Computed values

Calculations on an O atom (bonded to 1 In and 2 Ga; 1.44 Å from the defect) at an O vacancy holding one H (charge -1; as H on metal; the missing O was bonded to 3 Ga; nearest metals Ga at 1.7 Å, Ga at 1.8 Å, Ga at 2.2 Å, In at 3.2 Å and Ga at 3.4 Å) in amorphous In-Ga mixed oxide with a molar In-to-Ga ratio of 1:5 with r2SCAN (remark: not checked against measurements; a learned potential made the glass; metals trap two of the electrons, and in HSE06 such forms are almost never as stable as charge +1; without the cell's charged background, about 0.2 eV higher per unit of positive charge; with the core hole its sign may differ) yield an initial-state O 1s core-level binding energy shift relative to the O average in the defect-free film of -0.89 eV and an initial-state O 1s core-level binding energy shift relative to the same atom in the defect-free structure of -0.47 eV. With DD-r²SCAN, we obtain for Mg on Sc's site in cubic Sc2O3 (Ia-3) (on the Sc site with 6 O neighbours at a mean 2.12 Å, net spin 1 μB at charge 0 and 0 μB at charge -1, in a metastable form at charge 0) (remark: the same atoms are lower as another defect) a mass-weighted structural difference ΔQ = (Σ mi ΔR_i²)^½ between charge states 0 and -1 of 2.19 amu^½ Å and a max. atomic displacement, 0/-1 of 0.22 Å. Calculations on an O atom (neighbours In at 2.05 Å (which has 4 O), In at 2.19 Å (5 O), In at 2.22 Å (6 O)) in amorphous In-Ga mixed oxide with a molar In-to-Ga ratio of 1:1 (pristine, quenched model 6, 1 eV broadening, energies calibrated against the measured ZnO peak) with LAK with a full core hole on r²SCAN geometries (remark: such values missed their lab check; a learned potential made the glass) yield a photon energy at which the O K-edge absorption cross section first reaches 0.25 Mb of 530.76 eV, a center of gravity of the O K-edge absorption from 528 to 548 eV of 538.04 eV, a location of the 1st of 3 maxima in the O K-edge absorption cross-section of 532.9 eV, an O K-edge photoabsorption peak location (no. 2 of 3) of 537.5 eV and a position of the 3rd of 3 oxygen K-edge X-ray absorption peaks of 545.5 eV. Calculations on a struck P lattice atom in InP (indium phosphide) (F-43m) (PKA bonded to 4 In, 144-atom supercell, T = 0 K, recoil about 3° off [100] and 52° from the direction to a bonded neighbor, impact parameter 1.9 Å with the In atom 4.5 Å ahead, single trajectory at a PKA energy of 10.9 eV) with r²SCAN molecular dynamics yield a potential energy relative to the perfect crystal at 4.05 fs of 0.55 eV, a potential energy relative to the perfect crystal at 5.45 fs of 0.96 eV, a potential energy relative to the perfect crystal at 8.35 fs of 2.04 eV, a potential energy relative to the perfect crystal at 11.44 fs of 3.29 eV, a potential energy relative to the perfect crystal at 18.47 fs of 5.31 eV and a potential energy relative to the perfect crystal at 26.84 fs of 5.94 eV. With r²SCAN-D4/SMD//B3LYP-D4, we obtain for Si-H bond oxidation by aqueous ClO⁻ (SiGe cluster model SiH2(GeH3)-H) (with 3 extra water molecules treated explicitly, 1 mol L⁻¹ etchant, oxidation via a multistep mechanism) (remark: this method missed its lab check; only the oxidant's O transfer was searched, and its Cl transfer may be much faster) an activation free energy at 25 °C (largest rise from the reactants or any earlier minimum) of 42.3 kJ mol⁻¹ and a log10(k_Eyring/s⁻¹) per bond at 25 °C with 1 mol/L etchant of 5.4. Calculations on the decomposition of SiH2I2* to SiHI2* + H* over silicon-terminated tetragonal MoSi2(112) with preadsorbed bromine (6.5 atoms/nm²) (surface cell area 1.24 nm²) with RPBE//rev-vdW-DF2 (remark: the surface itself rearranges; the layer has a lower arrangement that the search missed; the layer rearranges into a higher form than its reference, and a lower one may exist; the reactant is unbound in this method, so this means little) yield an activation energy from the adsorbed reactant of 2.53 eV. Calculations on an N atom (bonded to 2 C and Ta; one of 3 alike) of intact adsorbed Ta(NMe2)5 on dried a-SiO2 slab with a free OH coverage of 1.4 nm⁻² and strained Si exposed at the surface (surface concentration Γ = 0.69 nm⁻²) with r²SCAN+rVV10 (remark: one small patch, and a learned potential made the glass; the surface is metastable, as it has a lower form; at best metastable, as a reacted form is lower) yield a smallest bonded N–C distance of 1.45 Å, a d_max(N–C) of 1.46 Å, a N-Ta bond distance of 2.01 Å and a height relative to the topmost heavy atom of the surface before adsorption of 2.5 Å. Calculations on a Hf atom (in C12H33HfN4; bonded to 4 N, and to 2 O of the surface) of reacted Hf(NEtMe)4 (turned into C12H33HfN4 (with H from the slab, on Ga and O)) on a-InGaZnO4 with OH coverage of 6.9 nm⁻² (surface concentration Γ = 0.43 nm⁻²) with r²SCAN on r²SCAN+rVV10 geometries (remark: one small patch, and a learned potential made the glass; the surface is metastable, as it has a lower form; other products may be lower) yield a Bader effective charge of hafnium in the ground state of 2.51 e, a Bader charge of Hf with the core hole (hole charge included) of 2.54 e and a Bader electron gain ΔN of the adsorbate in response to core ionization (overestimates the transferred charge) of 0.32. Calculations on Pt in an interstitial position (Pt_i) in NbB2 (niobium diboride) (P6/mmm) with PBEsol on r²SCAN geometries (remark: not checked against measurements; it pushes an atom of B off its site) yield a heat of solution of Pt from bulk platinum of 6.85 eV. With PBEsol, we obtain for transgranular (lattice) diffusion of Ta in fcc Ir (remark: the same calculation in r2SCAN missed its lab check) an Em of the substitutional Ta–Ir vacancy pair of 2.95 eV. With r2SCAN, we obtain for a S–C defect pair (S_C–C_i) in 4H-silicon carbide (C_h site, net magnetic moment 0 μB when the charge is 0 and 1 μB when it is -1) (remark: it has rearranged away from the named sites; such values missed their lab check) a Franck–Condon shift dFC in charge state 0, from the geometry of charge state -1 of 0.48 eV, a Huang-Rhys parameter for charge state 0, from the relaxed geometry of charge state -1 of 8.0, an effective phonon energy ħΩ in charge state 0, along the 0/-1 configuration coordinate of 54 meV, an effective phonon energy ħΩ in charge state -1, along the 0/-1 configuration coordinate of 52 meV and an emission bandwidth at 0 K for hole capture by a center of charge -1 of 0.41 eV. With r2SCAN, we obtain for a Zn atom (bonded to 4 O; to 5 O without the defect; 2.74 Å from the defect) at an O vacancy holding one H (charge +1; as H on metal; the missing O was bonded to 2 Ga and 2 Zn; nearest metals Ga at 1.8 Å, Ga at 1.9 Å, Zn at 2.5 Å, Zn at 2.7 Å and Zn at 3.3 Å) in a-InGaZnO (In:Ga:Zn = 1:1:4) (remark: such values missed their lab check; a learned potential made the glass; includes a lasting rearrangement of the glass) a ⁶⁷Zn NQCC (C_Q) of 20.8 MHz and a ηQ of 0.74. Calculations on a F–Si defect pair (FO–SiHf) in zircon-type hafnium silicate (charge +2, spin 1/2, about C1 symmetry, nucleus: Hf with 8 O at 2.05 to 2.56 Å, 2.15 Å from the atom with the most spin) with HSE06 yield a N↑ − N↓ in the atom's Voronoi cell of -0.011 electrons, a p-orbital spin population in the atom's PAW sphere of -0.001 electrons and a d-projected spin magnetization within the atom's PAW sphere of -0.010 electrons. Calculations on Rh-substituted Pd(100) (one host atom replaced in the top layer) with BEEF-vdW on rescaled rev-vdW-DF2 geometries (remark: the same calculation in rev-vdW-DF2 missed its lab check on pure metals) yield a substitutional energy of Rh at the Pd site (μ_Rh and μ_Pd from the pure solids) of 0.64 eV and a segregation energy relative to the equivalent site 3.9 Å below the surface (negative if this site is favored) of 0.37 eV. Calculations on tetragonal HfO2:Mg,Mo (P42/nmc, 6.25% Mg and 6.25% Mo relative to all cations) (fully relaxed, single Hf28Mg2Mo2O64 SQS) with LDA (remark: not checked against measurements; the tetragonal cell is distorted, and is tetragonal only on average) yield an average high-frequency dielectric constant ε∞ of 5.34. Calculations on monoclinic (P21/c) ZrO2 with Ba on 3.12% of the cation sites and Nb on 6.25% of the cation sites (stress-free, one quasi-random Zr29Nb2BaO64 cell) with HSE06 on r²SCAN+rVV10 geometries (remark: not checked against measurements) yield a highest occupied energy level vs. that of the polar Pca2_1 polymorph, aligned on the anions of 0.06 eV and a conduction-band offset relative to the polar Pca21 phase (anion-aligned) of 0.02 eV.